Calculated properties

1. Fe2Mn [#63], +1.2% (100) biaxial strain: LDA electronic density of states near the Fermi level (within about 0.2 eV) 1.231 states/eV per atom
2. IrTaGe [#216], -2% (110) biaxial strain: rSCAN strain energy 17.46 meV/atom, ⟨σ∥⟩ (tension positive) -7.975 GPa
3. KRbAl2S4 [Pm]: r2SCAN average volume per atom 30.6 Å^3/atom
4. ScTlF6 [#148], +1.2% strain applied along the [0001] axis: r2SCAN mean transverse strain ε_trans -0.865 %
5. V4NbTa [#216]: r2SCAN length of lattice vector a 7.113 Å, ρ_calc 8.815 g/cm^3, average nearest-neighbor distance 2.659 Å
6. Ti2Zr3Al [#123]: PBEsol (remark: without LO-TO splitting) highest phonon wavenumber at q = 0 (without LO–TO splitting) 282 cm⁻¹
7. Al3Ti4 [#191], +3% [1-100]/[0001] shear strain: PBEsol+DMFT largest lasting magnetic moment of any d shell in the paramagnetic regime 0.154 μ_B, max. instantaneous d moment 1.656 μ_B, ratio of the quasiparticle effective mass to the band mass 1.192
8. kesterite-type SnZnCu2Se4, +1% (100) biaxial strain: r2SCAN strain energy 1.038 meV/atom, ⟨σ∥⟩ (tension positive) 0.714 GPa
9. Ga2AuZr [#123]: r2SCAN (remark: doubtful: the k-mesh, or the interpolation on it, may be too coarse) electronic density of states near the Fermi level (within about 0.2 eV) 0.340 states/eV per atom
10. Ag2AuNi [#160]: PBEsol average volume per atom 15.2 Å^3/atom
11. GaIn2P3 [#156], (0001) in-plane biaxial strain of -2.25%, no out-of-plane cell relaxation: HSE06 calculated minimum direct band gap 1.605 eV
12. CuSbN2 [I-42d]: GAM (remark: without LO-TO splitting) highest phonon wavenumber at q = 0 (without LO–TO splitting) 658 cm⁻¹
13. NiMoTi2 [#65]: PBEsol electronic density of states near the Fermi level (within about 0.4 eV) 0.921 states/eV per atom
14. Ta2YLaO8 [#3], -2.4% (001) biaxial strain: HSE06+BSE (remark: doubtful) electron–hole binding energy of the lowest direct excitonic state 0.987 eV, energy of the first bright exciton 5.091 eV, n at 589 nm including e–h interaction 2.187
15. Y2ZrScP2 [Immm]: HSE06 enthalpy of formation -1.15 eV atom⁻¹
16. ScBaSiF [#129], (100) in-plane biaxial strain of +1.5%, no out-of-plane cell relaxation: MACE-MPA-0 (machine-learned potential) (remark: without LO-TO splitting) highest phonon wavenumber at q = 0 (without LO–TO splitting) 283 cm⁻¹